PBEsol+DMFT run on AlTiZrHfN (space group Amm2), m/n superlattice, m = 1, n = 1 finished: largest lasting moment of a d shell in the paramagnet = 0.097 μB, largest instantaneous moment of a d shell = 1.579 μB, mass enhancement of the quasiparticles = 1.083
PBEsol+DMFT run on V5Ru (space group Cmmm) finished: largest lasting moment of a d shell in the paramagnet = 0.300 μB, largest instantaneous moment of a d shell = 1.896 μB, mass enhancement of the quasiparticles = 1.278
PBEsol+DMFT run on ordered NbTaAl0.5Ga0.5 (space group P-6m2), m/n superlattice, m = 1, n = 1 finished: largest lasting moment of a d shell in the paramagnet = 0.122 μB, largest instantaneous moment of a d shell = 1.747 μB, mass enhancement of the quasiparticles = 1.054
PBEsol+DMFT run on FeNi4 (space group I4/m) finished: largest lasting moment of a d shell in the paramagnet = 2.387 μB, largest instantaneous moment of a d shell = 2.664 μB